Computed values

B3LYP-D4/C-PCM with no outer waters gives aqueous [Co(C10H13N2O8)(H2O)]⁻ (distorted octahedral, quartet, ligand bound by 2 amine N and 3 carboxyl O, protonated at carboxyl O; ligand, in any protonation state: ethylenediaminetetraacetate) a shortest distance from Co to a coordinated carboxyl O atom of 2.055 Å, a maximum Co–O(carboxyl) bond distance of 2.098 Å, a minimum Co–N_amine distance of 2.166 Å, a longest bond length from Co to the ligand's amine N of 2.319 Å and a d(Co–OH2) of 2.130 Å.